First-principles data

Calculations on the reaction SiH3(NiPr2) → SiH3* + NiPr2* (dissociative adsorption) on bare AlN(101̄0) surface (slab model with a 0.93 nm² lateral cell) with HSE06-D3(BJ)//r²SCAN+rVV10 (remark: r2SCAN+rVV10 missed its lab check on barriers; a barrierless path may exist; a lower path may exist) yield a surface reaction barrier from the adsorbed reactant, E_act of 0.54 eV, a TS energy vs. separated reactants of -1.36 eV, a reverse barrier height Eb,rev of 1.19 eV and an overall reaction barrier, maximum energy rise from any state to a subsequent state of 0.54 eV.
Calculations on an O atom (neighbours Zn at 1.98 Å (which has 4 O), In at 2.11 Å (5 O), In at 2.24 Å (5 O), In at 2.26 Å (5 O); 2.55 Å from the defect) at an O vacancy holding one H (charge -1; as H on metal; the missing O was bonded to 1 In, 1 Ga and 2 Zn; nearest metals Ga at 1.8 Å, Zn at 2.1 Å, In at 2.4 Å, Zn at 2.7 Å and Ga at 3.2 Å) in non-crystalline In–Ga–Zn oxide with [In]:[Ga]:[Zn] = 3:2:1 with HSE06 ΔSCF on r²SCAN geometries (remark: not checked against measurements; a learned potential made the glass; it may ionize in a larger cell; metals trap two of the electrons, and in HSE06 such forms are almost never as stable as charge +1; without the cell's charged background, about 0.2 eV higher per unit of positive charge) yield an O 1s core-level binding energy shift relative to the O average in the defect-free film of 0.06 eV.